First-principles data

1. Ba₂ZrTiO₆ [Fm-3m, cubic], neutral point defect V_O, in the oxygen-rich limit: r2SCAN formation energy 6.11 eV
2. A15 Nb₃Ge, neutral point defect V_Ge, in the germanium-rich limit: r2SCAN (remark: ends as Nb on Ge's site beside a vacancy of Nb) formation energy 2.91 eV
3. Ba2AlNbO6 [Fm-3m], neutral Nb vacancy, Nb-rich: r2SCAN formation energy 15.44 eV
4. Tl2Te2O5 [P21/c], neutral O vacancy, site 4e at 0.23 0.13 0.74, O-rich: r2SCAN+rVV10 formation energy 2.75 eV
5. LaV₃O₉ [P2₁/m, monoclinic], neutral point defect Vac_O, Wyckoff position 4f at (0.28, 0.11, 0.78), in the O-rich limit: r2SCAN formation energy 3.22 eV
6. LaNi₂Si [R-3m, rhombohedral], neutral point defect V_La, in the lanthanum-rich limit: r2SCAN formation energy 3.39 eV
7. In3AlSb4 [I-42m], neutral Al vacancy, Al-rich: r2SCAN+rVV10 formation energy 2.54 eV
8. Cu₂ZrTe₃ [C2/m, monoclinic], neutral point defect V_Zr, in the zirconium-rich limit: r2SCAN+rVV10 formation energy 4.40 eV
9. Pb₂ZrTiO₆ [P4mm, tetragonal], neutral point defect V_Pb, in the lead-rich limit: r2SCAN formation energy 4.49 eV
10. Y2B5 [P21/c], neutral B vacancy, site 4e at 0.31 0.5 0.96, B-rich: r2SCAN formation energy 2.76 eV
11. anosovite-type Ta₃N₅, neutral point defect V_Ta, 8f position, fractional coordinates 0, 0.13, 0.56, tantalum-rich environment: r2SCAN formation energy 8.74 eV
12. LaNiIn [P-62m, hexagonal], neutral point defect V_In, in the indium-rich limit: r2SCAN formation energy 1.90 eV
13. CaRhSn₂ [Cmcm, orthorhombic], neutral point defect V_Ca, in the calcium-rich limit: r2SCAN formation energy 2.58 eV
14. MAX-phase Ti₂AlN, neutral point defect V_Ti, in the titanium-rich limit: r2SCAN formation energy 3.63 eV
15. Ba₃Si₆O₉N₄ [P3, trigonal], neutral point defect V_Si, Wyckoff position 3d at (0.04, 0.79, 0.48), in the Si-rich limit: r2SCAN formation energy 10.58 eV
16. double perovskite Ba₂CoWO₆, neutral point defect V_Ba, in the barium-rich limit: r2SCAN+U formation energy 8.20 eV
17. Te₄O₉ [R-3, rhombohedral], neutral point defect V_O, 18f position, fractional coordinates 0.02, 0.17, 0.26, oxygen-rich environment: r2SCAN+rVV10 formation energy 2.12 eV
18. Pt₅Al₃ [Pbam, orthorhombic], neutral point defect V_Pt, under Pt-rich growth conditions, 2a site at x = 0, y = 0, z = 0: r2SCAN formation energy 1.41 eV
19. La3AlTiS7 [P63], neutral Al vacancy, Al-rich: r2SCAN formation energy 2.97 eV
20. SrAl2O(BO3)2 [R-3c], neutral Sr vacancy, Sr-rich: r2SCAN formation energy 11.57 eV
21. Zr4Pt2N [Fd-3m], neutral Pt vacancy, Pt-rich: r2SCAN formation energy 3.60 eV
22. Nd₃CoAlS₇ [P6₃, hexagonal], neutral point defect V_S, Wyckoff 6c, x = 0.1, y = 0.57, z = 0.28, sulfur-rich: r2SCAN formation energy 1.86 eV
23. ScFe₆Ga₆ [Immm, orthorhombic], neutral point defect V_Fe, Wyckoff position 8k (0.25, 0.25, 0.25), Fe-rich limit: r2SCAN formation energy 1.89 eV
24. GdTa₇O₁₉ [P-6c2, hexagonal], neutral point defect V_Ta, 12l Wyckoff site, x = 0.03, y = 0.33, z = 0.16, tantalum-rich: r2SCAN formation energy 15.46 eV
25. Y₃Pt₄Ge₆ [P2₁/m, monoclinic], neutral point defect V_Pt, 2e site (0.65, 0.25, 0.6), under Pt-rich conditions: r2SCAN formation energy 2.02 eV
26. hP12-WB₂ [P6₃/mmc, hexagonal], neutral point defect V_W, in the tungsten-rich limit: r2SCAN formation energy 1.60 eV
27. Ga₂Al₄O₉ [P-3c1, trigonal], neutral point defect V_O, at (0.03, 0.37, 0.92), Wyckoff 12g, in the O-rich regime: r2SCAN formation energy 6.15 eV
28. LaPdAl₃ [I4mm, tetragonal], neutral point defect V_Pd, in the palladium-rich limit: r2SCAN formation energy 2.77 eV
29. CaC₂ [I4/mmm, tetragonal], neutral point defect V_C, in the carbon-rich limit: r2SCAN formation energy 2.94 eV
30. Ru₂NbAl [Fm-3m, cubic], neutral point defect V_Nb, in the niobium-rich limit: r2SCAN (remark: ends as Ru on Nb's site beside a vacancy of Ru) formation energy 4.74 eV
31. BaNb4O6 [P4/mmm], neutral Ba vacancy, Ba-rich: r2SCAN formation energy 4.14 eV
32. LaNiSi [I4₁md, tetragonal], neutral point defect V_La, in the lanthanum-rich limit: r2SCAN formation energy 4.52 eV